Computed values

formula; space group; case; theory; remark; formation energy [eV]
tetragonal PdRh2S4; I41/amd; point defect Rh_S^0, 28-atom cell, from the pure elements; r2SCAN+rVV10; -; 3.49
monoclinic K2NaInBr4; P2/m; point defect O_i^0, 32-atom cell, from the pure elements; r²SCAN; -; -0.55
MnCr2TeO8; Cmmm; neutral Te-on-Cr antisite, 24-atom cell, from the pure elements; optB88-vdW; "not the ground state; doubtful: it includes the strain energy of another functional's geometry"; 5.02
monoclinic ordered Hf0.5Ti0.5GeO4; Cm; point defect V_Ge^0 (site 1 of 2), 36-atom cell, from the pure elements; HSE; -; 11.58
hexagonal VMo2NbSe8; P-6m2; point defect v_Se^0 (site 1 of 4), 36-atom cell, from the pure elements; r2SCAN+rVV10; -; 3.29
tetragonal ZrIrRhIn; I-4m2; point defect V_Ir^0, 32-atom cell, from the pure elements; GGA-PBEsol; -; 1.81
monoclinic Nb2WS5Se; Cm; point defect V_W^0, 36-atom cell, from the pure elements; rVV10; -; 4.62
cubic RuCoGaSi; F-43m; point defect Ru_Co^0, 32-atom cell, from the pure elements; PET-OMat-S (machine-learned potential); -; -0.53
trigonal LuPdAs; P31m; point defect Pd_i^0, 27-atom cell, from the pure elements; AM05; doubtful: it includes the strain energy of another functional's geometry; 2.88
monoclinic NiCu5Al4; Cm; point defect Al_Cu^0 (next to 6 Al, 4 Cu and 2 Ni), 30-atom cell, from the pure elements; TM; doubtful: it includes the strain energy of another functional's geometry; 0.10
monoclinic Y3Fe2Ge7; P2/m; point defect V_Fe^0, 24-atom cell, from the pure elements; HSE; doubtful: it includes the strain energy of another functional's geometry; -0.60
tetragonal MgSc2Al9; P4/mmm; point defect V_Sc^0, 48-atom cell, from the pure elements; HSE; doubtful: it includes the strain energy of another functional's geometry; 2.28